a (001)-oriented monoclinic HgRbSbSe3 surface (P21/c) (4.2 Å film) was studied in HISS, where its ionization potential equals 5.39 eV. Within GGA-PBEsol, triclinic Ca-Rh-Zn compound Ca3RhZn3 (P-1) is found to have a DOS within ~0.4 eV of EF of 0.601 states/eV per atom. The (100) surface of tetragonal K2PtH4 (potassium platinum hydride) (P42/mnm) (13.9 Å film) was studied in TM, where its ionization potential equals 4.71 eV. Within r²SCAN, the Sb_Ti defect in monoclinic Ti3AlC (titanium aluminum carbide) (C2/m) (1 in 21) is found to have a DOS within ~0.4 eV of EF of 0.675 states/eV per atom.